Relaxed structures from a DFT study of an adlayer of EtCp on Ir(100)

They can include metastable forms and reference structures, such as a clean host or a free molecule. Learned potentials proposed many of the starting structures, and made any amorphous part.

A slab (C14H18Ir125), relaxed in rev-vdW-DF2 with the first 75 atoms held:
157
Lattice="13.643 0 0 0 13.643 0 0 0 27.5" pbc="T T F"
Ir 0 0 6
Ir 2.729 0 6
Ir 5.457 0 6
Ir 8.186 0 6
Ir 10.914 0 6
Ir 0 2.729 6
Ir 2.729 2.729 6
Ir 5.457 2.729 6
Ir 8.186 2.729 6
Ir 10.914 2.729 6
Ir 0 5.457 6
Ir 2.729 5.457 6
Ir 5.457 5.457 6
Ir 8.186 5.457 6
Ir 10.914 5.457 6
Ir 0 8.186 6
Ir 2.729 8.186 6
Ir 5.457 8.186 6
Ir 8.186 8.186 6
Ir 10.914 8.186 6
Ir 0 10.914 6
Ir 2.729 10.914 6
Ir 5.457 10.914 6
Ir 8.186 10.914 6
Ir 10.914 10.914 6
Ir 1.364 1.364 7.929
Ir 4.093 1.364 7.929
Ir 6.822 1.364 7.929
Ir 9.55 1.364 7.929
Ir 12.279 1.364 7.929
Ir 1.364 4.093 7.929
Ir 4.093 4.093 7.929
Ir 6.822 4.093 7.929
Ir 9.55 4.093 7.929
Ir 12.279 4.093 7.929
Ir 1.364 6.822 7.929
Ir 4.093 6.822 7.929
Ir 6.822 6.822 7.929
Ir 9.55 6.822 7.929
Ir 12.279 6.822 7.929
Ir 1.364 9.55 7.929
Ir 4.093 9.55 7.929
Ir 6.822 9.55 7.929
Ir 9.55 9.55 7.929
Ir 12.279 9.55 7.929
Ir 1.364 12.279 7.929
Ir 4.093 12.279 7.929
Ir 6.822 12.279 7.929
Ir 9.55 12.279 7.929
Ir 12.279 12.279 7.929
Ir 0 0 9.859
Ir 2.729 0 9.859
Ir 5.457 0 9.859
Ir 8.186 0 9.859
Ir 10.914 0 9.859
Ir 0 2.729 9.859
Ir 2.729 2.729 9.859
Ir 5.457 2.729 9.859
Ir 8.186 2.729 9.859
Ir 10.914 2.729 9.859
Ir 0 5.457 9.859
Ir 2.729 5.457 9.859
Ir 5.457 5.457 9.859
Ir 8.186 5.457 9.859
Ir 10.914 5.457 9.859
Ir 0 8.186 9.859
Ir 2.729 8.186 9.859
Ir 5.457 8.186 9.859
Ir 8.186 8.186 9.859
Ir 10.914 8.186 9.859
Ir 0 10.914 9.859
Ir 2.729 10.914 9.859
Ir 5.457 10.914 9.859
Ir 8.186 10.914 9.859
Ir 10.914 10.914 9.859
Ir 4.072 1.345 11.826
Ir 1.362 1.363 11.826
Ir 6.822 1.366 11.819
Ir 9.543 1.375 11.8
Ir 12.277 1.369 11.823
Ir 1.364 4.097 11.799
Ir 4.098 4.094 11.802
Ir 6.835 4.081 11.825
Ir 9.552 4.095 11.832
Ir 12.272 4.099 11.81
Ir 1.367 6.823 11.806
Ir 4.096 6.82 11.807
Ir 6.818 6.816 11.804
Ir 9.55 6.822 11.803
Ir 12.283 6.827 11.801
Ir 1.365 9.544 11.817
Ir 4.096 9.544 11.816
Ir 6.823 9.542 11.799
Ir 9.554 9.547 11.805
Ir 12.28 9.55 11.816
Ir 1.374 12.283 11.8
Ir 4.088 12.271 11.821
Ir 6.82 12.273 11.805
Ir 9.549 12.274 11.814
Ir 12.28 12.28 11.825
Ir 5.428 2.727 13.623
Ir 0.016 2.757 13.625
Ir 2.727 2.758 13.626
Ir 2.73 5.455 13.626
Ir 5.457 5.455 13.631
Ir 8.184 5.488 13.627
Ir 10.921 5.486 13.628
Ir 13.641 5.459 13.627
Ir 0.001 8.17 13.631
Ir 2.731 8.167 13.627
Ir 5.46 8.183 13.629
Ir 8.185 8.186 13.626
Ir 10.918 8.187 13.628
Ir 5.48 10.905 13.626
Ir 8.183 10.895 13.626
Ir 10.901 10.898 13.632
Ir 5.468 13.635 13.62
Ir 10.883 0.013 13.663
Ir 10.936 2.724 13.678
Ir 8.146 2.754 13.734
Ir 0.018 10.926 13.669
Ir 2.723 10.904 13.662
Ir 0 13.633 13.662
Ir 8.192 13.631 13.663
Ir 2.769 0.021 13.77
C 10.296 0.629 15.636
C 0.659 11.536 15.633
C 8.798 0.471 15.665
C 10.603 2.107 15.714
C 2.156 11.374 15.671
C 0.384 13.012 15.671
C 1.686 0.048 15.796
C 8.225 1.834 15.764
C 9.293 2.792 15.758
C 2.754 12.73 15.853
H 9.198 3.813 16.131
H 4.853 12.405 16.134
H 1.767 1.065 16.181
H 4.548 1.306 16.184
H 7.249 2.022 16.212
H 12.655 2.114 16.349
H 2.56 10.56 16.287
H 0.073 10.894 16.305
H 8.379 13.318 16.292
H 13.187 13.368 16.277
H 10.864 13.613 16.308
H 11.845 3.67 16.512
C 11.702 2.586 16.648
C 4.015 12.888 16.672
C 4.39 0.669 17.071
H 3.86 12.283 17.587
H 5.321 0.663 17.656
H 3.611 1.139 17.692
C 11.392 2.278 18.12
H 11.277 1.198 18.294
H 10.461 2.771 18.441
H 12.204 2.641 18.767

A slab (C14H18Ir125), relaxed in rev-vdW-DF2 with the first 75 atoms held:
157
Lattice="13.643 0 0 0 13.643 0 0 0 27.5" pbc="T T F"
Ir 0 0 6
Ir 2.729 0 6
Ir 5.457 0 6
Ir 8.186 0 6
Ir 10.914 0 6
Ir 0 2.729 6
Ir 2.729 2.729 6
Ir 5.457 2.729 6
Ir 8.186 2.729 6
Ir 10.914 2.729 6
Ir 0 5.457 6
Ir 2.729 5.457 6
Ir 5.457 5.457 6
Ir 8.186 5.457 6
Ir 10.914 5.457 6
Ir 0 8.186 6
Ir 2.729 8.186 6
Ir 5.457 8.186 6
Ir 8.186 8.186 6
Ir 10.914 8.186 6
Ir 0 10.914 6
Ir 2.729 10.914 6
Ir 5.457 10.914 6
Ir 8.186 10.914 6
Ir 10.914 10.914 6
Ir 1.364 1.364 7.929
Ir 4.093 1.364 7.929
Ir 6.822 1.364 7.929
Ir 9.55 1.364 7.929
Ir 12.279 1.364 7.929
Ir 1.364 4.093 7.929
Ir 4.093 4.093 7.929
Ir 6.822 4.093 7.929
Ir 9.55 4.093 7.929
Ir 12.279 4.093 7.929
Ir 1.364 6.822 7.929
Ir 4.093 6.822 7.929
Ir 6.822 6.822 7.929
Ir 9.55 6.822 7.929
Ir 12.279 6.822 7.929
Ir 1.364 9.55 7.929
Ir 4.093 9.55 7.929
Ir 6.822 9.55 7.929
Ir 9.55 9.55 7.929
Ir 12.279 9.55 7.929
Ir 1.364 12.279 7.929
Ir 4.093 12.279 7.929
Ir 6.822 12.279 7.929
Ir 9.55 12.279 7.929
Ir 12.279 12.279 7.929
Ir 0 0 9.859
Ir 2.729 0 9.859
Ir 5.457 0 9.859
Ir 8.186 0 9.859
Ir 10.914 0 9.859
Ir 0 2.729 9.859
Ir 2.729 2.729 9.859
Ir 5.457 2.729 9.859
Ir 8.186 2.729 9.859
Ir 10.914 2.729 9.859
Ir 0 5.457 9.859
Ir 2.729 5.457 9.859
Ir 5.457 5.457 9.859
Ir 8.186 5.457 9.859
Ir 10.914 5.457 9.859
Ir 0 8.186 9.859
Ir 2.729 8.186 9.859
Ir 5.457 8.186 9.859
Ir 8.186 8.186 9.859
Ir 10.914 8.186 9.859
Ir 0 10.914 9.859
Ir 2.729 10.914 9.859
Ir 5.457 10.914 9.859
Ir 8.186 10.914 9.859
Ir 10.914 10.914 9.859
Ir 1.367 1.367 11.813
Ir 4.096 1.365 11.809
Ir 6.828 1.368 11.819
Ir 9.545 1.375 11.8
Ir 12.278 1.366 11.825
Ir 1.365 4.096 11.802
Ir 4.099 4.098 11.803
Ir 6.836 4.083 11.829
Ir 9.554 4.095 11.832
Ir 12.277 4.093 11.816
Ir 1.367 6.822 11.803
Ir 4.097 6.825 11.806
Ir 6.817 6.819 11.805
Ir 9.548 6.822 11.803
Ir 12.278 6.821 11.795
Ir 1.358 9.548 11.831
Ir 6.816 9.547 11.802
Ir 9.55 9.546 11.802
Ir 12.279 9.547 11.813
Ir 4.075 9.562 11.831
Ir 1.373 12.267 11.801
Ir 4.089 12.274 11.819
Ir 6.82 12.278 11.809
Ir 9.548 12.277 11.813
Ir 12.281 12.277 11.825
Ir 5.458 0.004 13.627
Ir 0.023 2.746 13.627
Ir 2.732 2.748 13.626
Ir 5.431 2.728 13.627
Ir 2.73 5.456 13.626
Ir 5.457 5.458 13.631
Ir 8.185 5.489 13.627
Ir 10.921 5.485 13.629
Ir 13.641 5.458 13.627
Ir 2.729 8.157 13.629
Ir 5.457 8.185 13.63
Ir 8.184 8.188 13.626
Ir 10.916 8.184 13.627
Ir 13.636 8.157 13.628
Ir 5.487 10.914 13.624
Ir 8.186 10.896 13.625
Ir 10.895 10.896 13.627
Ir 2.724 0.005 13.661
Ir 10.887 0.013 13.665
Ir 10.938 2.721 13.678
Ir 8.151 2.755 13.734
Ir 13.62 10.92 13.671
Ir 0.034 13.632 13.668
Ir 8.195 13.632 13.665
Ir 2.769 10.893 13.754
C 10.304 0.626 15.639
C 0.662 13.032 15.638
C 8.808 0.463 15.669
C 10.606 2.105 15.714
C 0.345 11.565 15.68
C 2.164 13.154 15.669
C 8.23 1.823 15.766
C 9.294 2.786 15.759
C 1.625 10.849 15.776
C 2.726 11.778 15.815
H 9.195 3.806 16.134
H 7.251 2.008 16.209
H 1.691 9.827 16.15
H 4.797 12.149 16.217
H 0.102 0.044 16.319
H 2.593 0.308 16.291
H 12.661 2.125 16.339
H 13.132 11.22 16.27
H 8.39 13.308 16.294
H 10.883 13.613 16.305
H 11.84 3.674 16.51
H 4.29 10.475 16.495
C 11.706 2.589 16.644
C 3.978 11.524 16.619
C 11.405 2.274 18.117
C 3.761 11.835 18.108
H 11.304 1.192 18.289
H 3.487 12.888 18.264
H 10.471 2.756 18.442
H 2.96 11.209 18.53
H 4.681 11.637 18.676
H 12.217 2.644 18.76

A slab (C21H27Ir125), relaxed in rev-vdW-DF2 with the first 75 atoms held:
173
Lattice="13.643 0 0 0 13.643 0 0 0 27.5" pbc="T T F"
Ir 0 0 6
Ir 2.729 0 6
Ir 5.457 0 6
Ir 8.186 0 6
Ir 10.914 0 6
Ir 0 2.729 6
Ir 2.729 2.729 6
Ir 5.457 2.729 6
Ir 8.186 2.729 6
Ir 10.914 2.729 6
Ir 0 5.457 6
Ir 2.729 5.457 6
Ir 5.457 5.457 6
Ir 8.186 5.457 6
Ir 10.914 5.457 6
Ir 0 8.186 6
Ir 2.729 8.186 6
Ir 5.457 8.186 6
Ir 8.186 8.186 6
Ir 10.914 8.186 6
Ir 0 10.914 6
Ir 2.729 10.914 6
Ir 5.457 10.914 6
Ir 8.186 10.914 6
Ir 10.914 10.914 6
Ir 1.364 1.364 7.929
Ir 4.093 1.364 7.929
Ir 6.822 1.364 7.929
Ir 9.55 1.364 7.929
Ir 12.279 1.364 7.929
Ir 1.364 4.093 7.929
Ir 4.093 4.093 7.929
Ir 6.822 4.093 7.929
Ir 9.55 4.093 7.929
Ir 12.279 4.093 7.929
Ir 1.364 6.822 7.929
Ir 4.093 6.822 7.929
Ir 6.822 6.822 7.929
Ir 9.55 6.822 7.929
Ir 12.279 6.822 7.929
Ir 1.364 9.55 7.929
Ir 4.093 9.55 7.929
Ir 6.822 9.55 7.929
Ir 9.55 9.55 7.929
Ir 12.279 9.55 7.929
Ir 1.364 12.279 7.929
Ir 4.093 12.279 7.929
Ir 6.822 12.279 7.929
Ir 9.55 12.279 7.929
Ir 12.279 12.279 7.929
Ir 0 0 9.859
Ir 2.729 0 9.859
Ir 5.457 0 9.859
Ir 8.186 0 9.859
Ir 10.914 0 9.859
Ir 0 2.729 9.859
Ir 2.729 2.729 9.859
Ir 5.457 2.729 9.859
Ir 8.186 2.729 9.859
Ir 10.914 2.729 9.859
Ir 0 5.457 9.859
Ir 2.729 5.457 9.859
Ir 5.457 5.457 9.859
Ir 8.186 5.457 9.859
Ir 10.914 5.457 9.859
Ir 0 8.186 9.859
Ir 2.729 8.186 9.859
Ir 5.457 8.186 9.859
Ir 8.186 8.186 9.859
Ir 10.914 8.186 9.859
Ir 0 10.914 9.859
Ir 2.729 10.914 9.859
Ir 5.457 10.914 9.859
Ir 8.186 10.914 9.859
Ir 10.914 10.914 9.859
Ir 4.072 1.346 11.823
Ir 1.352 1.364 11.82
Ir 6.822 1.368 11.796
Ir 9.547 1.368 11.801
Ir 12.276 1.367 11.808
Ir 1.363 4.091 11.806
Ir 4.092 4.09 11.823
Ir 6.801 4.103 11.818
Ir 9.542 4.089 11.797
Ir 12.272 4.095 11.79
Ir 1.36 6.815 11.81
Ir 4.1 6.808 11.798
Ir 6.817 6.821 11.831
Ir 9.551 6.826 11.823
Ir 12.257 6.845 11.825
Ir 6.83 9.543 11.809
Ir 9.562 9.544 11.794
Ir 1.368 9.55 11.816
Ir 4.095 9.55 11.816
Ir 12.278 9.559 11.829
Ir 1.375 12.293 11.794
Ir 4.091 12.282 11.82
Ir 6.827 12.278 11.805
Ir 9.551 12.28 11.811
Ir 12.282 12.281 11.82
Ir 8.186 0.017 13.626
Ir 10.897 0.021 13.621
Ir 2.723 2.732 13.624
Ir 5.455 2.698 13.623
Ir 8.181 2.727 13.628
Ir 10.914 2.73 13.625
Ir 13.631 2.755 13.623
Ir 8.205 5.433 13.623
Ir 10.913 5.425 13.618
Ir 13.622 5.455 13.619
Ir 0.016 8.173 13.629
Ir 5.471 10.923 13.623
Ir 5.49 13.639 13.618
Ir 5.488 5.419 13.747
Ir 2.705 5.46 13.674
Ir 2.74 8.15 13.663
Ir 5.433 8.202 13.663
Ir 8.201 8.195 13.659
Ir 0.043 10.928 13.668
Ir 2.725 10.924 13.658
Ir 8.198 10.897 13.668
Ir 10.893 10.935 13.661
Ir 13.623 13.638 13.666
Ir 2.77 0.025 13.77
Ir 10.943 8.146 13.775
C 3.335 7.525 15.626
C 8.804 10.254 15.632
C 0.675 11.533 15.632
C 3.103 6.028 15.717
C 4.822 7.763 15.664
C 8.663 8.753 15.669
C 10.277 10.549 15.668
C 2.178 11.403 15.668
C 0.369 13.004 15.671
C 1.656 0.066 15.792
C 4.456 5.416 15.776
C 5.463 6.435 15.773
C 10.972 9.255 15.788
C 2.748 12.773 15.849
C 10.027 8.172 15.853
H 1.671 3.556 16.063
H 4.858 12.525 16.125
H 1.717 1.086 16.17
H 4.433 1.407 16.209
H 4.617 4.416 16.178
H 9.732 6.071 16.157
H 6.466 6.297 16.18
H 12.264 6.421 16.178
H 11.991 9.181 16.167
H 2.721 8.133 16.308
H 7.863 8.345 16.302
H 5.195 8.585 16.288
H 2.597 10.607 16.299
H 8.16 10.831 16.311
H 0.113 10.888 16.324
H 10.623 11.399 16.266
H 13.16 13.353 16.266
H 1.072 6.008 16.394
C 2.042 5.597 16.726
C 10.205 6.922 16.685
C 4.002 12.964 16.673
C 1.912 4.101 16.994
C 4.321 0.753 17.089
C 11.637 6.567 17.073
H 2.838 3.676 17.411
H 5.268 0.784 17.648
H 11.654 5.631 17.649
H 9.607 7.077 17.605
H 3.873 12.341 17.581
H 3.533 1.171 17.735
H 1.101 3.912 17.714
H 2.285 6.11 17.679
H 12.097 7.354 17.692

A slab (C21H27Ir125), relaxed in rev-vdW-DF2 with the first 75 atoms held:
173
Lattice="13.643 0 0 0 13.643 0 0 0 27.5" pbc="T T F"
Ir 0 0 6
Ir 2.729 0 6
Ir 5.457 0 6
Ir 8.186 0 6
Ir 10.914 0 6
Ir 0 2.729 6
Ir 2.729 2.729 6
Ir 5.457 2.729 6
Ir 8.186 2.729 6
Ir 10.914 2.729 6
Ir 0 5.457 6
Ir 2.729 5.457 6
Ir 5.457 5.457 6
Ir 8.186 5.457 6
Ir 10.914 5.457 6
Ir 0 8.186 6
Ir 2.729 8.186 6
Ir 5.457 8.186 6
Ir 8.186 8.186 6
Ir 10.914 8.186 6
Ir 0 10.914 6
Ir 2.729 10.914 6
Ir 5.457 10.914 6
Ir 8.186 10.914 6
Ir 10.914 10.914 6
Ir 1.364 1.364 7.929
Ir 4.093 1.364 7.929
Ir 6.822 1.364 7.929
Ir 9.55 1.364 7.929
Ir 12.279 1.364 7.929
Ir 1.364 4.093 7.929
Ir 4.093 4.093 7.929
Ir 6.822 4.093 7.929
Ir 9.55 4.093 7.929
Ir 12.279 4.093 7.929
Ir 1.364 6.822 7.929
Ir 4.093 6.822 7.929
Ir 6.822 6.822 7.929
Ir 9.55 6.822 7.929
Ir 12.279 6.822 7.929
Ir 1.364 9.55 7.929
Ir 4.093 9.55 7.929
Ir 6.822 9.55 7.929
Ir 9.55 9.55 7.929
Ir 12.279 9.55 7.929
Ir 1.364 12.279 7.929
Ir 4.093 12.279 7.929
Ir 6.822 12.279 7.929
Ir 9.55 12.279 7.929
Ir 12.279 12.279 7.929
Ir 0 0 9.859
Ir 2.729 0 9.859
Ir 5.457 0 9.859
Ir 8.186 0 9.859
Ir 10.914 0 9.859
Ir 0 2.729 9.859
Ir 2.729 2.729 9.859
Ir 5.457 2.729 9.859
Ir 8.186 2.729 9.859
Ir 10.914 2.729 9.859
Ir 0 5.457 9.859
Ir 2.729 5.457 9.859
Ir 5.457 5.457 9.859
Ir 8.186 5.457 9.859
Ir 10.914 5.457 9.859
Ir 0 8.186 9.859
Ir 2.729 8.186 9.859
Ir 5.457 8.186 9.859
Ir 8.186 8.186 9.859
Ir 10.914 8.186 9.859
Ir 0 10.914 9.859
Ir 2.729 10.914 9.859
Ir 5.457 10.914 9.859
Ir 8.186 10.914 9.859
Ir 10.914 10.914 9.859
Ir 1.361 1.366 11.808
Ir 4.093 1.36 11.805
Ir 6.829 1.36 11.816
Ir 9.541 1.376 11.793
Ir 12.275 1.367 11.817
Ir 1.387 4.116 11.824
Ir 4.103 4.094 11.82
Ir 6.841 4.074 11.832
Ir 9.554 4.093 11.824
Ir 12.276 4.095 11.805
Ir 1.373 6.823 11.823
Ir 4.09 6.809 11.795
Ir 6.823 6.818 11.809
Ir 9.55 6.824 11.796
Ir 12.28 6.831 11.79
Ir 4.095 9.545 11.815
Ir 6.823 9.547 11.81
Ir 1.365 9.553 11.832
Ir 9.553 9.551 11.799
Ir 12.292 9.575 11.817
Ir 1.354 12.273 11.798
Ir 4.092 12.273 11.806
Ir 6.821 12.275 11.809
Ir 9.549 12.278 11.812
Ir 12.281 12.286 11.837
Ir 0.017 2.748 13.617
Ir 2.731 2.718 13.627
Ir 5.435 2.699 13.626
Ir 8.206 5.487 13.624
Ir 10.92 5.485 13.624
Ir 13.61 5.458 13.617
Ir 8.203 8.187 13.626
Ir 10.917 8.189 13.625
Ir 13.619 8.165 13.623
Ir 5.474 10.927 13.626
Ir 8.182 10.895 13.625
Ir 10.884 10.899 13.629
Ir 5.449 13.638 13.63
Ir 0.025 0.022 13.669
Ir 10.88 0.022 13.664
Ir 10.931 2.721 13.667
Ir 8.15 2.76 13.744
Ir 5.477 5.46 13.663
Ir 2.745 8.176 13.658
Ir 5.444 8.17 13.663
Ir 2.748 10.937 13.654
Ir 2.716 13.624 13.674
Ir 8.195 13.628 13.663
Ir 2.691 5.433 13.775
Ir 13.608 10.884 13.75
C 10.299 0.653 15.635
C 4.826 7.559 15.628
C 8.809 0.441 15.671
C 10.552 2.144 15.702
C 5.067 6.076 15.667
C 3.333 7.753 15.67
C 2.33 11.52 15.655
C 2.137 13.025 15.683
C 0.636 13.242 15.674
C 8.187 1.778 15.775
C 9.213 2.78 15.763
C 3.746 5.428 15.799
C 0.994 10.895 15.771
C 13.634 11.916 15.778
C 2.706 6.417 15.864
H 2.993 2.118 16.015
H 0.608 6.781 16.121
H 7.191 1.925 16.194
H 9.087 3.79 16.156
H 0.88 4.243 16.229
H 3.643 4.421 16.201
H 0.846 9.895 16.181
H 12.632 11.783 16.186
H 10.898 0.026 16.312
H 0.242 0.412 16.295
H 12.603 2.241 16.339
H 5.901 5.701 16.273
H 5.431 8.183 16.3
H 2.954 8.576 16.291
H 3.148 11.125 16.272
H 8.415 13.266 16.285
H 11.72 3.756 16.502
C 11.628 2.666 16.64
H 4.017 13.518 16.592
C 1.437 6.301 16.677
C 2.947 0.078 16.775
C 2.724 1.575 16.946
C 1.038 4.894 17.104
H 1.676 1.819 17.177
H 1.596 6.924 17.579
H 1.805 4.432 17.745
H 0.098 4.926 17.674
H 2.693 13.213 17.73
H 3.351 1.97 17.761
C 11.338 2.345 18.113
H 11.284 1.26 18.289
H 10.381 2.785 18.435
H 12.13 2.752 18.759

A slab (C21H27Ir125), relaxed in rev-vdW-DF2 with the first 75 atoms held:
173
Lattice="13.643 0 0 0 13.643 0 0 0 27.5" pbc="T T F"
Ir 0 0 6
Ir 2.729 0 6
Ir 5.457 0 6
Ir 8.186 0 6
Ir 10.914 0 6
Ir 0 2.729 6
Ir 2.729 2.729 6
Ir 5.457 2.729 6
Ir 8.186 2.729 6
Ir 10.914 2.729 6
Ir 0 5.457 6
Ir 2.729 5.457 6
Ir 5.457 5.457 6
Ir 8.186 5.457 6
Ir 10.914 5.457 6
Ir 0 8.186 6
Ir 2.729 8.186 6
Ir 5.457 8.186 6
Ir 8.186 8.186 6
Ir 10.914 8.186 6
Ir 0 10.914 6
Ir 2.729 10.914 6
Ir 5.457 10.914 6
Ir 8.186 10.914 6
Ir 10.914 10.914 6
Ir 1.364 1.364 7.929
Ir 4.093 1.364 7.929
Ir 6.822 1.364 7.929
Ir 9.55 1.364 7.929
Ir 12.279 1.364 7.929
Ir 1.364 4.093 7.929
Ir 4.093 4.093 7.929
Ir 6.822 4.093 7.929
Ir 9.55 4.093 7.929
Ir 12.279 4.093 7.929
Ir 1.364 6.822 7.929
Ir 4.093 6.822 7.929
Ir 6.822 6.822 7.929
Ir 9.55 6.822 7.929
Ir 12.279 6.822 7.929
Ir 1.364 9.55 7.929
Ir 4.093 9.55 7.929
Ir 6.822 9.55 7.929
Ir 9.55 9.55 7.929
Ir 12.279 9.55 7.929
Ir 1.364 12.279 7.929
Ir 4.093 12.279 7.929
Ir 6.822 12.279 7.929
Ir 9.55 12.279 7.929
Ir 12.279 12.279 7.929
Ir 0 0 9.859
Ir 2.729 0 9.859
Ir 5.457 0 9.859
Ir 8.186 0 9.859
Ir 10.914 0 9.859
Ir 0 2.729 9.859
Ir 2.729 2.729 9.859
Ir 5.457 2.729 9.859
Ir 8.186 2.729 9.859
Ir 10.914 2.729 9.859
Ir 0 5.457 9.859
Ir 2.729 5.457 9.859
Ir 5.457 5.457 9.859
Ir 8.186 5.457 9.859
Ir 10.914 5.457 9.859
Ir 0 8.186 9.859
Ir 2.729 8.186 9.859
Ir 5.457 8.186 9.859
Ir 8.186 8.186 9.859
Ir 10.914 8.186 9.859
Ir 0 10.914 9.859
Ir 2.729 10.914 9.859
Ir 5.457 10.914 9.859
Ir 8.186 10.914 9.859
Ir 10.914 10.914 9.859
Ir 4.072 1.347 11.819
Ir 1.353 1.362 11.821
Ir 6.821 1.369 11.792
Ir 9.551 1.369 11.797
Ir 12.279 1.371 11.803
Ir 1.363 4.091 11.809
Ir 4.094 4.089 11.823
Ir 6.804 4.107 11.823
Ir 9.545 4.091 11.801
Ir 12.271 4.095 11.794
Ir 1.361 6.814 11.812
Ir 4.098 6.806 11.794
Ir 6.816 6.822 11.83
Ir 9.55 6.819 11.811
Ir 12.276 6.824 11.809
Ir 1.368 9.547 11.818
Ir 4.095 9.549 11.814
Ir 6.833 9.543 11.819
Ir 9.548 9.561 11.793
Ir 12.28 9.555 11.816
Ir 1.372 12.289 11.799
Ir 4.091 12.282 11.818
Ir 6.847 12.258 11.822
Ir 9.551 12.274 11.826
Ir 12.281 12.281 11.821
Ir 8.187 0.036 13.616
Ir 10.904 0.028 13.62
Ir 2.725 2.729 13.624
Ir 5.457 2.695 13.623
Ir 8.182 2.729 13.626
Ir 10.915 2.731 13.626
Ir 13.633 2.753 13.624
Ir 8.212 5.44 13.624
Ir 10.916 5.441 13.627
Ir 13.621 5.456 13.624
Ir -0.001 8.172 13.631
Ir 5.455 10.922 13.622
Ir 5.487 13.64 13.613
Ir 5.488 5.423 13.747
Ir 2.706 5.459 13.673
Ir 2.739 8.15 13.661
Ir 5.428 8.199 13.663
Ir 8.216 8.176 13.657
Ir 10.905 8.202 13.664
Ir 0.036 10.921 13.666
Ir 2.724 10.925 13.659
Ir 10.916 10.906 13.66
Ir 13.619 13.639 13.669
Ir 2.77 0.022 13.767
Ir 8.162 10.954 13.783
C 3.323 7.524 15.627
C 10.291 8.826 15.629
C 0.662 11.522 15.631
C 3.09 6.029 15.717
C 4.812 7.76 15.664
C 8.802 8.604 15.661
C 10.505 10.315 15.672
C 2.166 11.41 15.664
C 0.338 12.987 15.675
C 1.614 0.066 15.787
C 4.442 5.414 15.773
C 5.451 6.431 15.771
C 8.173 9.939 15.8
C 2.719 12.788 15.842
C 9.18 10.96 15.872
H 1.753 3.525 16.072
H 4.821 12.545 16.149
H 7.164 13.032 16.122
H 1.663 1.089 16.156
H 4.405 1.428 16.205
H 4.599 4.412 16.17
H 6.45 6.291 16.186
H 7.172 10.058 16.218
H 9.69 13.014 16.188
H 8.425 7.781 16.282
H 2.71 8.135 16.307
H 10.902 8.213 16.305
H 5.183 8.577 16.296
H 2.594 10.622 16.3
H 11.337 10.688 16.283
H 0.109 10.861 16.315
H 13.122 13.328 16.265
H 1.047 5.963 16.364
C 2.025 5.587 16.716
C 9.103 12.225 16.694
C 3.96 12.99 16.683
C 1.938 4.091 17.003
C 7.713 12.745 17.035
C 4.27 0.784 17.09
H 2.862 3.709 17.462
H 7.114 11.993 17.574
H 9.646 11.998 17.633
H 3.82 12.377 17.596
H 5.201 0.82 17.674
H 3.466 1.209 17.71
H 1.107 3.883 17.694
H 2.236 6.121 17.665
H 7.79 13.638 17.672
